Computed values

| formula | space group | case | method | surface energy σ [J/m2] |
|---|---|---|---|---|
| normal spinel manganese gallate | - | (100) slab | r2SCAN | 1.3 |
| Zr3TiO8 | Fmm2 | (101) surface | r2SCAN+rVV10 | 1.6 |
| cadmium orthosilicate (Cd2SiO4) | No. 62 | (210) slab | r2SCAN | 0.7 |
| Hf5N2 | C2/c | (100) surface | r2SCAN | 2.3 |
| La2CdO4 | No. 227 | (310) slab | r2SCAN | 0.6 |
| MnGaAl2 | No. 139 | (111) slab | r2SCAN | 1.0 |
| Cr2P4O13 | P21/c | (110) surface | r2SCAN+U | 1.0 |
| MgMnTiS4 | No. 74 | (211) slab | r2SCAN | 0.6 |
| LaY3Sc4O12 | No. 6 | (121) slab | r2SCAN | 1.4 |
| Li2BeI4 | No. 62 | (121) slab | r2SCAN+rVV10 | 0.2 |
| Tm2Hg | No. 62 | (102) slab | r2SCAN+rVV10 | 1.6 |
| Sm3WO6Cl3 | No. 176 | (12-30) slab | r2SCAN+rVV10 | 0.8 |